Simulation summary

| Crystal | Case | Functional | Remark | Result |
|---|---|---|---|---|
| bare m-WO3(001) surface | ordered monolayer of the sulfonic acid C12H26O3S (R-SO3H → RSO3* + H*, R = dodecyl, H* on a surface anion), surface density 1.84 molecules per nm², 1 in each cell | rev-vdW-DF2 | this kind of calculation missed its lab check; such tilts were far too large; protons moved, so the layer isn't quite the equation's product | tilt of the tails from the surface normal 70 degrees |
| amorphous HfO2 with 6.7×10¹⁴ OH/cm² | reaction Hf(NMe2)4 → HfC8H24N4(H)* (in which the surface's O-H bond parts, with what it took from the surface in brackets; Hf(NMe2)4 = tetrakis(dimethylamido)hafnium) at a full inhibitor layer of trimethoxy(propyl)silane (bound by Si(nPr)(OMe)3 + H* → SiC5H13O2* + CH4O; 2.5 per nm²), less one molecule per cell,, A = 1.19 nm², P = 10 Pa | transition-state theory on ωB97M-V//r2SCAN+rVV10 | not checked against measurements; one patch of a glass that a learned potential made; the product can fall back, so it assumes a further step that takes 1 s; with estimated vibrations | log10 of the net rate per site in s⁻¹, ignoring competing reactions (150 °C) -9.3; log10 of the net rate per site in s⁻¹, ignoring competing reactions (250 °C) -11.5; log10 of the net rate per site in s⁻¹, ignoring competing reactions (350 °C) -13.0 |
| amorphous mixed oxide of indium, gallium and zinc in the atomic proportions 2:2:1 | O atom (of a hydroxyl; neighbours Ga at 1.87 Å (which has 4 O), Ga at 2.05 Å (5 O); H at 0.997 Å; 1.0 Å from the defect) at interstitial H (charge +1; as a hydroxyl; nearest metals Ga at 2.2 Å, Ga at 2.5 Å, Ga at 2.7 Å, In at 2.8 Å and Ga at 3.3 Å) | HSE06 ΔSCF on r2SCAN geometries | a learned potential made the glass; without the cell's charged background, about 0.2 eV higher per unit of positive charge | core-level O 1s binding-energy shift (relative to its element's mean in the defect-free film) 1.31 eV |
| gas-phase dissociation InMe(OMe)2 → In(OMe)2 + CH3 | - | CCSD(T)//ωB97X-D3(BJ) | not checked against measurements | bond dissociation energy at 0 K 2.66 eV |
| amorphous indium gallium oxide with an atomic In:Ga ratio of 2:1 | Ga atom (bonded to 5 O; 3.15 Å from the defect) at an O vacancy (charge +2; the missing O was bonded to 3 In and 1 Ga; nearest metals In at 2.1 Å, Ga at 2.1 Å, In at 2.4 Å, In at 2.7 Å and Ga at 3.1 Å) | LAK on r2SCAN geometries | such values missed their lab check; a learned potential made the glass | quadrupole coupling C_Q of ⁷¹Ga -22.7 MHz |
| wurtzite CoO(0001) with 5.7 bridging OH per nm² (a model of cobalt's native oxide) | reaction [C4H9S]* + MoCl5 → Cl* + [C4H9S]MoCl4 at a full inhibitor layer of butanethiol (bound by BuSH + OH* → C4H9S* + H2O; 5.7 per nm²), less one molecule per cell,, 1.40 nm² cell, gas at 10 Pa | transition-state theory on optB88-vdW//r2SCAN+rVV10 | not checked against measurements; from a constrained structure, not a true saddle; its electronic state is in doubt; the adsorbed precursor is ionized, so this holds only at about one per cell; the top may be a constrained point on the way into the layer; this method nearly closes the oxide's gap; with estimated vibrations | Arrhenius activation energy of the reaction from the adsorbed state (400 °C) 1.45 eV; log10 of the rate constant of the reaction from the adsorbed state in s⁻¹ (400 °C) 1.3 |
| amorphous InGaZnO4 of low density (4.75 g/cm³) | O atom (bonded to 2 In, 1 Ga and 1 Zn; 3.82 Å from the defect) at interstitial H (charge +1; as a hydroxyl; nearest metals Zn at 2.6 Å, In at 2.6 Å, In at 2.7 Å, Ga at 3.3 Å and Ga at 3.6 Å) | LAK on r2SCAN geometries | such values missed their lab check; a learned potential made the glass; includes a lasting rearrangement of the glass; the sign means little, as η is near 1 | quadrupole coupling C_Q of ¹⁷O -2.59 MHz |
| 4H-SiC:Ga (P63mc, [Ga] = 1.3×10²¹ cm⁻³, 2.78% of C sites) | ordered neutral h-site dopants, 4 Si neighbors, undoped-host lattice (r2SCAN), site sym. 3m, w/o SOC | DFT-r2SCAN | not checked against measurements; another form is close in energy, and other methods may prefer it; the valence band edge is ill-defined | calculated mean energy of the third-lowest minority-spin impurity band in the gap (above the valence band edge) 1.36 eV; calculated bottom of the third-lowest minority-spin impurity band in the gap (above the valence band edge) 1.00 eV; calculated top of the third-lowest minority-spin impurity band in the gap (above the valence band edge) 1.64 eV; filling of the third-lowest minority-spin impurity band in the gap 26 %; share on Ga of the third-lowest minority-spin impurity band in the gap 31 %; share on Ga's neighbors of the third-lowest minority-spin impurity band in the gap 25 % |
| V_O near the a-Al2O3/a-InGaZnO4 interface | distance from interface 2 into the amorphous InGaZnO4: 2.5 Å | DFT-HSE06 | one site in one model; one charge is only metastable; the glass itself may hold the carrier; a nearby site is lower; a lower state of another sort isn't counted; a lower structure may be missing; this method missed its lab check | transition level above valence band of amorphous InGaZnO4 (+2/+1) 3.24 eV |
| gas-phase reaction SiMe3(NHtBu) → SiMe3(NH2) + Me2C=CH2 | - | ωB97M(2)//PBE0-D3(BJ) | not checked against measurements | activation enthalpy at 298 K (one step) 296.5 kJ/mol |
| wurtzite GaN with Ca on 12.5% of the cation sites and Hf on 12.5% of the cation sites | stress-free, one quasi-random Ga36Ca6Hf6N48 cell | DFT-HSE06 | the same calculation in r2SCAN+rVV10 missed its lab check | optical permittivity perpendicular to c 5.32; optical permittivity along c 5.47 |
| Cu substituting for Al at the Σ9 (221)[1-10] symmetric tilt grain boundary in CsCl-type RuAl | one solute atom per 0.80 nm² | DFT-r2SCAN | not checked against measurements | Rice-Wang change in the work of separation per solute atom (negative if embrittling) (solute left where the cleavage finds it) -0.10 eV; change in the work of separation per area (solute left where the cleavage finds it) -0.02 J/m²; free-surface segregation energy from a substitutional site in bulk RuAl (negative if bound) (solute left where the cleavage finds it) -0.46 eV |